compound & theory & remark & E$_{segr}$ vs the same defect in bulk RhAl (<0 = bound) [eV] \\
\hline
diffusion of the pair of substitutional P and a vacancy on Rh sites along the Σ5 (310)[001] symmetric tilt grain boundary in CsCl-type RhAl & PBEsol & not checked against measurements & -2.60 \\